Calculated properties

[DFT-r2SCAN] trigonal InCrVC in #164: magnitude of e²qQ/h at the Cr site = 5.96 MHz, maximum chromium nuclear quadrupole resonance (NQR) frequency = 2.98 MHz, zz component of the In electric-field-gradient tensor in its principal axis system = -21.6 ×10²¹ V/m², electric field gradient asymmetry η at the indium nucleus = 0.00, magnitude of e²qQ/h at the In site = 403 MHz, maximum indium nuclear quadrupole resonance (NQR) frequency = 67.2 MHz
[DFT-r2SCAN] orthorhombic MnCr14V in #65: magnitude of e²qQ/h at the Mn site = 11.2 MHz, maximum manganese nuclear quadrupole resonance (NQR) frequency = 3.29 MHz
[DFT-r2SCAN] rhombohedral Fr2HfB2O6 in #166: magnitude of e²qQ/h at the O site = 4.11 MHz, maximum oxygen nuclear quadrupole resonance (NQR) frequency = 1.12 MHz
[r²SCAN+rVV10] monoclinic CeLiKS3 in #11: magnitude of e²qQ/h at the Li site = 0.043 MHz, maximum lithium nuclear quadrupole resonance (NQR) frequency = 0.024 MHz, zz component of the Ce electric-field-gradient tensor in its principal axis system = 9.57 ×10²¹ V/m², electric field gradient asymmetry η at the cerium nucleus = 0.13